DFT results

r²SCAN run on YNi4Ag [F-43m] finished: interband part of Im ε(ω) at a photon energy of 0.5 eV = 83, interband part of Im ε(ω) at a photon energy of 0.75 eV = 54, interband part of Im ε(ω) at a photon energy of 1 eV = 48, interband part of Im ε(ω) at a photon energy of 1.25 eV = 37, interband part of Im ε(ω) at a photon energy of 1.5 eV = 34, interband part of Im ε(ω) at a photon energy of 2 eV = 22
r²SCAN+U+rVV10 run on sodium copper chloride (NaCuCl₃) [P-1, triclinic] finished: theoretical E_gap = 1.58 eV
r²SCAN run on potassium actinium copper hydride (KAcCu₂H₆) [C2/c, monoclinic] finished: Cu 3d orbital occupancy per atom = 9.7, normalized first moment of the occupied Cu 3d projected density of states about the VBM = -2.41 eV, H 1s orbital occupancy per atom = 1.3, normalized first moment of the occupied H 1s projected density of states about the VBM = -3.61 eV
r²SCAN run on Y-Cu-Pb compound YCuPb [P6₃mc, hexagonal] finished: bulk elastic modulus = 77 GPa
r²SCAN+rVV10 run on palladium iridium selenide (PdIr₃Se₈) [C2/m, monoclinic] finished: average QTAIM charge of Pd = 0.27 e, average QTAIM charge of Ir = 0.25 e, average QTAIM charge of Se = -0.13 e
r²SCAN run on Sc-Ti-Zn compound ScTi₃Zn₄ [P4/mmm, tetragonal] finished: maximum sphere-projected spin moment = 1.03 μ_B
r²SCAN run on Sc₈GeAs₃Te₄ [R-3m, rhombohedral] finished: spectral reflectance R(λ) at 450 nm = 35 %, spectral reflectance R(λ) at 550 nm = 35 %, spectral reflectance R(λ) at 633 nm = 37 %, spectral reflectance R(λ) at 650 nm = 38 %
r²SCAN run on RhIrCuSn [F-43m], 193Ir Mössbauer spectrum finished: Ir Mössbauer isomer shift with respect to iridium metal = -1.39 mm/s, Mössbauer quadrupole splitting of iridium = 0.00 mm/s
r²SCAN run on bismuth rhenium oxide (Bi₂ReO₆) [Aea2, orthorhombic] finished: orbital-resolved DOS at EF for Bi 6s (eV⁻¹ per Bi atom) = 0.004, orbital-resolved DOS at EF for Bi 6p (eV⁻¹ per Bi atom) = 0.046, orbital-resolved DOS at EF for Re 5d (eV⁻¹ per Re atom) = 1.40, orbital-resolved DOS at EF for O 2p (eV⁻¹ per O atom) = 0.17
r²SCAN run on Sc6CuSb2 [P-62m] finished: lightness (L*) = 69, color coordinate a* = 3, b* = 4, C* = 5
r²SCAN run on YPdCuSn [F-43m] finished: nearest-neighbour bond length d(Pd–Sn) = 2.89 angstrom, nearest-neighbour bond length d(Y–Cu) = 2.89 angstrom, nearest-neighbour bond length d(Y–Pd) = 2.89 angstrom
r²SCAN run on Er2Al3Ge4 [Cmce] finished: formation energy from the elements = -0.44 eV/atom
r²SCAN run on nickel lead sulfide (Ni₃Pb₂S₂) [R-3m, rhombohedral] finished: spectral reflectance R(λ) at 450 nm = 50 %, spectral reflectance R(λ) at 550 nm = 50 %, spectral reflectance R(λ) at 633 nm = 48 %, spectral reflectance R(λ) at 650 nm = 47 %
r²SCAN run on V₄GaSiN₂ [P-6m2, hexagonal] finished: nearest-neighbour bond length d(V–N) = 2.01 angstrom, nearest-neighbour bond length d(V–Si) = 2.57 angstrom, nearest-neighbour bond length d(V–Ga) = 2.70 angstrom
r²SCAN+U+rVV10 run on NaMnBr₂Cl [Cmcm, orthorhombic] finished: absolute value of the nuclear quadrupole coupling constant of manganese = 3.77 MHz, highest nuclear quadrupole resonance frequency of manganese = 1.08 MHz, bromine electric field gradient (Vzz) = -14.3 ×10²¹ V/m², asymmetry parameter η of the Br EFG tensor = 0.29, absolute value of the nuclear quadrupole coupling constant of bromine = 107 MHz, highest nuclear quadrupole resonance frequency of bromine = 54.2 MHz
r²SCAN run on tantalum gallium carbide (Ta₃GaC) [Cmcm, orthorhombic] finished: bare Drude plasma energy = 3.45 eV, minimum unscreened ħω_p over polarizations = 2.80 eV, position of the lowest plasmon resonance = 20.89 eV, fraction of incident sunlight absorbed by an opaque specimen = 45 %, luminous transmittance of a 10 nm thick film = 23 %, spectral width of the indefinite-permittivity range = 0.00 eV
r²SCAN+U run on copper magnesium platinum oxide (CuMgPtO₄) [Imma, orthorhombic] finished: maximum sphere-projected spin moment = 0.66 μ_B
r²SCAN+rVV10 run on lithium scandium telluride (LiSc₂Te₃) [Immm, orthorhombic] finished: N(EF) = 0.45 per eV per atom
r²SCAN run on Pd (palladium) finished: orbital-resolved DOS at EF for Pd 4d (eV⁻¹ per Pd atom) = 1.30
r²SCAN+rVV10 shifted to the HSE06 gap run on (H₃O)NO₃ (nitric acid monohydrate) [Pna2₁, orthorhombic] finished: E_onset (direct absorption, α = 1/μm) = 5.96 eV, theoretical offset of the absorption onset above the band gap = 0.05 eV, E_onset (direct absorption, α = 10/μm) = 6.69 eV, absorption coefficient at 589 nm from direct transitions = 0.00 per μm, maximum theoretical PV efficiency for a 0.5-micrometer-thick absorber (direct absorption only) = 0.0 %
r²SCAN+rVV10 run on BaAtCl [Pnma, orthorhombic] finished: chlorine electric field gradient (Vzz) = 0.87 ×10²¹ V/m², asymmetry parameter η of the Cl EFG tensor = 0.25, absolute value of the nuclear quadrupole coupling constant of chlorine = 1.71 MHz, highest nuclear quadrupole resonance frequency of chlorine = 0.865 MHz
r²SCAN run on Ti-Pd-Au compound TiPd₃Au₄ [Immm, orthorhombic] finished: bulk elastic modulus = 168 GPa
r²SCAN run on BaScBSe₄ [P2₁/m, monoclinic] finished: average QTAIM charge of Ba = 1.48 e, average QTAIM charge of Sc = 1.81 e, average QTAIM charge of B = 0.85 e, average QTAIM charge of Se = -1.04 e
r²SCAN run on AcBiSnO6 [P-31c] finished: energy above the hull (EAH) = 0.0 meV atom⁻¹, cohesive energy (E_coh) = 4.98 eV/atom, density ρ = 7.65 g cm⁻³, formation energy E_f calculated with spin–orbit coupling (SOC) = -2.019 eV/atom
r²SCAN run on V-Rh-Pt compound V₂RhPt₃ [Pmm2, orthorhombic] finished: volume scaling exponent of the magnetic moment = 4.78, bulk modulus B = 249 GPa
r²SCAN+U run on potassium uranium plutonium bromide (KUPuBr₆) [P-31c, trigonal] finished: absolute value of the nuclear quadrupole coupling constant of bromine = 57.3 MHz, highest nuclear quadrupole resonance frequency of bromine = 29.1 MHz
r²SCAN+rVV10 shifted to the HSE06 gap run on C₁₄H₁₂N₄O₃S [P2₁, monoclinic] finished: n(0) = 1.88, electronic part of the relative permittivity (εel) = 3.53, index of refraction at 589 nm = 1.95, Δn (long-wavelength limit) = 0.440, birefringence at a wavelength of 589 nm = 0.509, V-number = 14
r²SCAN run on Sc-Mg-Zr compound Sc₄Mg₃Zr [P4/mmm, tetragonal] finished: N(EF) = 0.85 per eV per atom
r²SCAN run on Pd-Au-Ga compound PdAu₂Ga₃ [Pmc2₁, orthorhombic] finished: shear modulus = 38.6 GPa, Young's modulus E = 104 GPa, Poisson ratio (ν) = 0.35, density ρ = 11.7 g cm⁻³, bulk modulus B = 118 GPa, universal anisotropic index = 1.7
r²SCAN run on scandium rhodium boride (Sc₃RhB₇) [Cmcm, orthorhombic] finished: interband part of Im ε(ω) at a photon energy of 0.5 eV = 39, interband part of Im ε(ω) at a photon energy of 0.75 eV = 35, interband part of Im ε(ω) at a photon energy of 1 eV = 25, interband part of Im ε(ω) at a photon energy of 1.25 eV = 16, interband part of Im ε(ω) at a photon energy of 1.5 eV = 13, interband part of Im ε(ω) at a photon energy of 2 eV = 16
r²SCAN run on Ti-In compound Ti₅In [Cmmm, orthorhombic] (remark: metallic, and in good metals electrons carry most of the heat) finished: K/μ = 2.12, longitudinal acoustic velocity = 5.69 km s⁻¹, shear-wave speed cs = 3.06 km s⁻¹, average sound velocity = 3.42 km s⁻¹, TD = 388 K, minimal lattice thermal conductivity (k_min) = 0.96 W/m-K
r²SCAN run on La2Ga3Al3 [Pm] finished: Ga 4p orbital occupancy per atom = 2.1, normalized first moment of the occupied Ga 4p projected density of states about EF = -2.89 eV, Al 3p orbital occupancy per atom = 2.0, normalized first moment of the occupied Al 3p projected density of states about EF = -3.08 eV